CSi7 (No. 8) by PET-OMAD-S (machine-learned potential) -> formation energy 0.2 eV/atom
B2 lithium fluoride by DFT (r2SCAN) -> formation energy -2.9 eV/atom [experimental value: LiF (rock salt, Fm-3m): formation enthalpy = -146 kcal/mol]
ordered Ge0.25Si0.75 (No. 115) by DFT-PBE -> formation energy 0.0 eV/atom
MgCaAl4O8 (No. 216) by DFT-PBEsol -> formation energy -3.0 eV/atom
ordered InP0.875As0.125 (No. 8) by PBE+D3 (remark: doubtful: it includes the strain energy of another functional's geometry) -> formation energy -0.1 eV/atom
Sr2InTaN4 (C2/m) by PET-MAD-S 1.6+D3(BJ) (machine-learned potential) -> formation energy -1.0 eV/atom
Ag5In3Bi4 (Pmm2) by revPBE+D3(BJ) (remark: doubtful: it includes the strain energy of another functional's geometry) -> formation energy 0.1 eV/atom
CdZn4S3Se2 (R3m) by optB88-vdW -> formation energy -0.9 eV/atom
Mn2ZnO4 (No. 88) by DFT-PBEsol (remark: not the ground state) -> formation energy -1.6 eV/atom [experimental value: Mn2ZnO4 (hetaerolite, I41/amd): formation enthalpy = -1337 kJ/mol (298.15 K)]
Sc2InGaO6 (R3) by DFT (LDA) (remark: doubtful: it includes the strain energy of another functional's geometry) -> formation energy -2.9 eV/atom
Sn4SSeTe6 (No. 156) by DFT-PBEsol (remark: doubtful: it includes the strain energy of another functional's geometry) -> formation energy -0.1 eV/atom
lutetium monoselenide (No. 186) by DFT-PBEsol -> formation energy -1.1 eV/atom
Ni3Pb2S2 (R-3m) by DFT (LDA) -> formation energy -0.4 eV/atom
TaTiIr2 (No. 123) by DFT-PBEsol -> formation energy -0.7 eV/atom
AlBNAs (No. 156) by revTPSS (remark: doubtful: it includes the strain energy of another functional's geometry) -> formation energy -0.3 eV/atom
La4Si3O12 (No. 148) by TPSS (remark: doubtful: it includes the strain energy of another functional's geometry) -> formation energy -3.2 eV/atom